Calculations on an Au self-interstitial in monoclinic gold gallium sulfide AuGaS2 (Cc, No. 9) (growth conditions giving the lowest defect formation energy) with r²SCAN with HSE06 band edges yield an E_form (EF at midgap) of 1.71 eV.
Calculations on Nb on Th's site in ThCl4 (I41/amd) (in the growth that favours it most) with r²SCAN+rVV10 with HSE06 band edges (remark: further charges may be stable) yield a defect formation energy of the +1 charge state for EF at the valence band edge of -0.63 eV, a defect formation energy of the 0 charge state for EF at the valence band edge of 1.47 eV, a defect formation energy of the -1 charge state for EF at the valence band edge of 4.38 eV and a defect formation energy of the -2 charge state for EF at the valence band edge of 8.49 eV.
Calculations on P on Si's site in FeSi2 (Cmce) (site 16g at 0.13 0.23 0.45) with r²SCAN with HSE06 band edges (remark: further charges may be stable) yield a trap level Et − Ev (+/0) of 1.46 eV and a trap depth Ec − Et (+/0) of 0.14 eV.
With r²SCAN+U on a learned potential's paths, we obtain for Gd vacancy diffusion in orthorhombic gadolinium titanium oxide GdTiO3 (Pnma, No. 62) (ion charge: 3, path: the easiest) a diffusion barrier of 3.08 eV.
Calculations on the (0 1 0) surface plane of monoclinic Mg3Te2Se (Cc, No. 9) (outermost layer Mg, subsurface MgTeSe) with r²SCAN+rVV10 yield a direction-averaged surface stress (tensile positive) of 0.1 N/m.
With r2SCAN, we obtain for a neutral Pd vacancy in Pd3Si (Pnma) (site 4c at 0.01 0.25 0.1, Pd-rich) a formation energy before relaxation of 1.61 eV and a ΔM_net of 0.0 μ_B.
Calculations on O incorporated on the Br sublattice in beta-ZrNBr (growth conditions giving the lowest defect formation energy) with r²SCAN+rVV10 with HSE06 band edges yield an E_form (EF at midgap) of 1.38 eV.
Calculations on a defect pair of the O interstitial and a Si monovacancy in β-Si3N4 (P6_3/m, No. 176) with PBE0 (remark: v_Si–O_i(0) can rearrange into a lower defect; v_Si–O_i(-1) can rearrange into a lower defect; v_Si–O_i can rearrange into a lower defect) yield a trap level Et − Ev (0/−) of 1.81 eV.